{"compound": "amorphous In-Ga-Zn oxide (In:Ga:Zn = 2:3:1)", "system": "O atom (bonded to 3 In; 2.97 Å from the defect) at an O vacancy holding one H (charge -1; as H on metal; the missing O was bonded to 2 In, 1 Ga and 1 Zn; nearest metals In at 1.7 Å, Zn at 2.2 Å, Ga at 2.3 Å, In at 3.1 Å and Ga at 3.4 Å)", "method": "HSE06 on r²SCAN geometries", "remark": "such values missed their lab check; a learned potential made the glass; it may ionize in a larger cell; metals trap two of the electrons, and in HSE06 such forms are almost never as stable as charge +1", "¹⁷O quadrupole coupling C_Q (eQV_zz/h) [MHz]": 4.90}
{"compound": "glassy In2O3", "system": "O atom (bonded to 4 In; 3.07 Å from the defect) at an O vacancy (charge 0; the missing O was bonded to 4 In; nearest metals In at 2.0 Å, In at 2.2 Å, In at 2.5 Å, In at 2.5 Å and In at 3.4 Å)", "method": "HSE06 on r²SCAN geometries", "remark": "such values missed their lab check; a learned potential made the glass; it may ionize in a larger cell", "¹⁷O quadrupole coupling C_Q (eQV_zz/h) [MHz]": 1.43}
{"compound": "amorphous InZnO_x (In/Zn = 1/5)", "system": "O atom (bonded to 1 In and 3 Zn at 1.95 to 2.29 Å), defect-free, melt-quenched sample 6", "method": "HSE06 on r²SCAN geometries", "remark": "such values missed their lab check; a learned potential made the glass", "¹⁷O quadrupole coupling C_Q (eQV_zz/h) [MHz]": -2.99}
{"compound": "amorphous Ga2O3", "system": "O atom (bonded to 3 Ga; 3.09 Å from the defect) at an O vacancy (charge +2; the missing O was bonded to 4 Ga; nearest metals Ga at 2.1 Å, Ga at 2.1 Å, Ga at 2.3 Å, Ga at 2.4 Å and Ga at 3.1 Å)", "method": "HSE06 on r²SCAN geometries", "remark": "such values missed their lab check; a learned potential made the glass", "¹⁷O quadrupole coupling C_Q (eQV_zz/h) [MHz]": 7.06}
{"compound": "amorphous InZnO_x (In/Zn = 2/1)", "system": "O atom (bonded to 4 In at 2.07 to 2.52 Å), defect-free, melt-quenched sample 5", "method": "r²SCAN", "remark": "such values missed their lab check; a learned potential made the glass; the sign means little, as η is near 1", "¹⁷O quadrupole coupling C_Q (eQV_zz/h) [MHz]": -3.60, "EFG asymmetry parameter η": 0.96}
{"compound": "amorphous multicomponent oxide with In, Ga and Zn cations in a mole ratio of 5:1:3", "system": "O atom (neighbours Ga at 1.83 Å (which has 4 O), In at 2.08 Å (6 O), In at 2.14 Å (5 O), In at 2.34 Å (6 O); 2.61 Å from the defect) at interstitial H (charge -1; as H on metal; nearest metals In at 2.0 Å, In at 2.0 Å, Zn at 2.6 Å, Zn at 3.0 Å and Ga at 3.2 Å)", "method": "LAK on r²SCAN geometries", "remark": "such values missed their lab check; a learned potential made the glass; usually not the lowest form at this charge; the sign means little, as η is near 1", "¹⁷O quadrupole coupling C_Q (eQV_zz/h) [MHz]": -2.76, "EFG asymmetry parameter η": 0.94}
{"compound": "amorphous multicomponent oxide with In, Ga and Zn cations in a mole ratio of 1:4:1", "system": "O atom (bonded to 1 In, 1 Ga and 1 Zn at 1.88 to 2.04 Å), defect-free, melt-quenched sample 7", "method": "HSE06 on r²SCAN geometries", "remark": "such values missed their lab check; a learned potential made the glass", "¹⁷O quadrupole coupling C_Q (eQV_zz/h) [MHz]": 4.48}
{"compound": "amorphous multicomponent oxide with In, Ga and Zn cations in a mole ratio of 3:2:1", "system": "O atom (bonded to 3 In and 1 Ga; 2.65 Å from the defect) at an O vacancy holding two H (charge +2; as one H on metal and a hydroxyl; the missing O was bonded to 3 In and 1 Ga; nearest metals In at 2.1 Å, In at 2.2 Å, Ga at 2.4 Å, In at 2.4 Å and Ga at 3.7 Å)", "method": "r²SCAN", "remark": "such values missed their lab check; a learned potential made the glass; the sign means little, as η is near 1", "¹⁷O quadrupole coupling C_Q (eQV_zz/h) [MHz]": 1.82, "EFG asymmetry parameter η": 0.93}
{"compound": "amorphous InGaO_x (In/Ga = 2/1)", "system": "O atom (bonded to 3 In at 2.09 to 2.14 Å), defect-free, melt-quenched sample 7", "method": "r²SCAN", "remark": "such values missed their lab check; a learned potential made the glass", "¹⁷O quadrupole coupling C_Q (eQV_zz/h) [MHz]": 3.88, "EFG asymmetry parameter η": 0.63}
{"compound": "amorphous GaZnO_x (Ga/Zn = 1/2)", "system": "O atom (bonded to 4 Zn; 3.04 Å from the defect) at an O vacancy (charge 0; the missing O was bonded to 1 Ga and 3 Zn; nearest metals Zn at 1.4 Å, Ga at 1.7 Å, Zn at 2.5 Å, Zn at 2.7 Å and Zn at 2.8 Å)", "method": "HSE06 on r²SCAN geometries", "remark": "such values missed their lab check; a learned potential made the glass", "¹⁷O quadrupole coupling C_Q (eQV_zz/h) [MHz]": 4.24}
{"compound": "amorphous InGaZnO4", "system": "O atom (bonded to 1 In and 2 Ga; 3.14 Å from the defect) at an O vacancy holding one H (charge -1; as H on metal; the missing O was bonded to 2 Ga and 1 Zn; nearest metals Ga at 1.5 Å, Ga at 1.5 Å, Zn at 2.0 Å, Zn at 3.8 Å and In at 3.8 Å)", "method": "r²SCAN", "remark": "such values missed their lab check; a learned potential made the glass; metals trap two of the electrons, and in HSE06 such forms are almost never as stable as charge +1", "¹⁷O quadrupole coupling C_Q (eQV_zz/h) [MHz]": 5.77, "EFG asymmetry parameter η": 0.50}
{"compound": "amorphous multicomponent oxide with In, Ga and Zn cations in a mole ratio of 1:2:1", "system": "O atom (bonded to 2 In and 1 Ga; 2.83 Å from the defect) at an O vacancy holding one H (charge -1; as H on metal; the missing O was bonded to 1 In and 2 Ga; nearest metals Ga at 1.7 Å, Ga at 2.1 Å, Ga at 2.5 Å, In at 3.2 Å and In at 3.4 Å)", "method": "r²SCAN", "remark": "such values missed their lab check; a learned potential made the glass; metals trap two of the electrons, and in HSE06 such forms are almost never as stable as charge +1; includes a lasting rearrangement of the glass", "¹⁷O quadrupole coupling C_Q (eQV_zz/h) [MHz]": 5.65, "EFG asymmetry parameter η": 0.53}
{"compound": "amorphous InZnO_x (In/Zn = 1/3)", "system": "O atom (bonded to 2 In and 2 Zn; 3.14 Å from the defect) at an O vacancy (charge 0; the missing O was bonded to 1 In and 3 Zn; nearest metals Zn at 1.8 Å, Zn at 1.9 Å, In at 2.2 Å, Zn at 2.8 Å and Zn at 3.4 Å)", "method": "HSE06 on r²SCAN geometries", "remark": "such values missed their lab check; a learned potential made the glass; the sign means little, as η is near 1", "¹⁷O quadrupole coupling C_Q (eQV_zz/h) [MHz]": 1.15}
{"compound": "amorphous GaZnO_x (Ga/Zn = 2/1)", "system": "O atom (bonded to 2 Ga and 1 Zn; 3.75 Å from the defect) at an O vacancy holding one H (charge +1; as H on metal; the missing O was bonded to 3 Ga; nearest metals Ga at 1.6 Å, Ga at 2.7 Å, Ga at 3.2 Å, Ga at 3.4 Å and Zn at 3.4 Å)", "method": "HSE06 on r²SCAN geometries", "remark": "such values missed their lab check; a learned potential made the glass", "¹⁷O quadrupole coupling C_Q (eQV_zz/h) [MHz]": 5.29}
{"compound": "amorphous multicomponent oxide with In, Ga and Zn cations in a mole ratio of 2:1:2", "system": "O atom (bonded to 3 In and 1 Zn at 1.96 to 2.45 Å), defect-free, melt-quenched sample 7", "method": "HSE06 on r²SCAN geometries", "remark": "such values missed their lab check; a learned potential made the glass; the sign means little, as η is near 1", "¹⁷O quadrupole coupling C_Q (eQV_zz/h) [MHz]": -1.96}
{"compound": "amorphous GaZnO_x (Ga/Zn = 5/1)", "system": "O atom (bonded to 3 Ga at 1.79 to 1.99 Å), defect-free, melt-quenched sample 7", "method": "HSE06 on r²SCAN geometries", "remark": "such values missed their lab check; a learned potential made the glass", "¹⁷O quadrupole coupling C_Q (eQV_zz/h) [MHz]": 5.16}
{"compound": "amorphous multicomponent oxide with In, Ga and Zn cations in a mole ratio of 3:1:1", "system": "O atom (bonded to 3 In and 1 Zn; 2.70 Å from the defect) at interstitial H (charge +1; as a hydroxyl; nearest metals In at 2.6 Å, Ga at 2.7 Å, In at 2.7 Å, In at 2.8 Å and In at 2.8 Å)", "method": "LAK on r²SCAN geometries", "remark": "such values missed their lab check; a learned potential made the glass", "¹⁷O quadrupole coupling C_Q (eQV_zz/h) [MHz]": -2.68}
{"compound": "amorphous GaZnO_x (Ga/Zn = 1/5)", "system": "O atom (bonded to 1 Ga and 3 Zn; 2.63 Å from the defect) at an O vacancy with one H 2.1 Å away (charge -1; as H on metal; the missing O was bonded to 1 Ga and 2 Zn; the metals nearest to the vacant site are Ga at 1.4 Å, Zn at 1.7 Å, Zn at 1.7 Å, Zn at 2.9 Å and Ga at 3.2 Å)", "method": "r²SCAN", "remark": "such values missed their lab check; a learned potential made the glass; metals trap two of the electrons, and in HSE06 such forms are almost never as stable as charge +1", "¹⁷O quadrupole coupling C_Q (eQV_zz/h) [MHz]": -3.58, "EFG asymmetry parameter η": 0.24}
{"compound": "amorphous multicomponent oxide with In, Ga and Zn cations in a mole ratio of 4:1:1", "system": "O atom (bonded to 3 In; 3.95 Å from the defect) at interstitial H (charge -1; as H on metal; nearest metals Zn at 1.7 Å, In at 1.8 Å, Ga at 2.8 Å, In at 3.3 Å and In at 3.4 Å)", "method": "r²SCAN", "remark": "such values missed their lab check; a learned potential made the glass; usually not the lowest form at this charge", "¹⁷O quadrupole coupling C_Q (eQV_zz/h) [MHz]": 5.93, "EFG asymmetry parameter η": 0.26}
{"compound": "amorphous multicomponent oxide with In, Ga and Zn cations in a mole ratio of 1:3:2", "system": "O atom (bonded to 2 Ga and 1 Zn; 2.49 Å from the defect) at an O vacancy with one H 3.9 Å away (charge -1; as H on metal; the missing O was bonded to 2 Ga and 1 Zn; the metals nearest to the vacant site are Zn at 1.2 Å, Ga at 1.8 Å, Ga at 2.2 Å, Zn at 3.1 Å and Zn at 3.6 Å)", "method": "r²SCAN", "remark": "such values missed their lab check; a learned potential made the glass; metals trap two of the electrons, and in HSE06 such forms are almost never as stable as charge +1; includes a lasting rearrangement of the glass", "¹⁷O quadrupole coupling C_Q (eQV_zz/h) [MHz]": 5.94, "EFG asymmetry parameter η": 0.39}
{"compound": "amorphous In-Zn oxide (In:Zn = 1:1)", "system": "O atom (bonded to 1 In and 3 Zn; 3.05 Å from the defect) at interstitial H (charge -1; as H on metal; nearest metals Zn at 1.6 Å, In at 1.9 Å, Zn at 2.2 Å, In at 3.2 Å and In at 3.2 Å)", "method": "HSE06 on r²SCAN geometries", "remark": "such values missed their lab check; a learned potential made the glass; usually not the lowest form at this charge; the sign means little, as η is near 1", "¹⁷O quadrupole coupling C_Q (eQV_zz/h) [MHz]": -0.95}
{"compound": "amorphous In-Ga oxide (In:Ga = 1:2)", "system": "O atom (neighbours Ga at 1.88 Å (which has 4 O), Ga at 1.96 Å (6 O), Ga at 2.12 Å (4 O), In at 2.24 Å (6 O); 2.52 Å from the defect) at an O vacancy holding two H (charge 0; as two H on metals; the missing O was bonded to 3 Ga; nearest metals Ga at 1.9 Å, Ga at 2.3 Å, Ga at 2.4 Å, Ga at 2.9 Å and Ga at 3.0 Å)", "method": "HSE06 on r²SCAN geometries", "remark": "such values missed their lab check; a learned potential made the glass; the sign means little, as η is near 1", "¹⁷O quadrupole coupling C_Q (eQV_zz/h) [MHz]": -2.51, "EFG asymmetry parameter η": 0.89}
{"compound": "amorphous multicomponent oxide with In, Ga and Zn cations in a mole ratio of 3:1:2", "system": "O atom (bonded to 1 In, 1 Ga and 2 Zn; 3.49 Å from the defect) at interstitial H (charge -1; as a hydroxyl; nearest metals Ga at 2.4 Å, Ga at 2.5 Å, In at 2.6 Å, In at 2.7 Å and Zn at 3.2 Å)", "method": "HSE06 on r²SCAN geometries", "remark": "such values missed their lab check; a learned potential made the glass; it may ionize in a larger cell; metals trap two of the electrons, and in HSE06 such forms are almost never as stable as charge +1; the sign means little, as η is near 1", "¹⁷O quadrupole coupling C_Q (eQV_zz/h) [MHz]": -3.69}
{"compound": "amorphous multicomponent oxide with In, Ga and Zn cations in a mole ratio of 2:1:3", "system": "O atom (bonded to 1 In, 1 Ga and 1 Zn; 3.08 Å from the defect) at an O vacancy (charge 0; the missing O was bonded to 1 In, 1 Ga and 1 Zn; nearest metals Ga at 1.7 Å, Zn at 1.7 Å, In at 2.2 Å, In at 3.0 Å and Zn at 3.3 Å)", "method": "HSE06 on r²SCAN geometries", "remark": "such values missed their lab check; a learned potential made the glass; the sign means little, as η is near 1", "¹⁷O quadrupole coupling C_Q (eQV_zz/h) [MHz]": 5.65}